Ni(111) (clean surface), ordered monolayer of the sulfonic acid C8H18O3S (R-SO3H → RSO3* + ½ H2, R = octyl), molecular coverage 3.85 nm⁻², 1 per periodic cell; rev-vdW-DF2 (remark: not checked against measurements; uncertain by about 0.2 μB); change in the ferromagnetic slab's spin magnetic moment on monolayer formation: 0.2 μB per molecule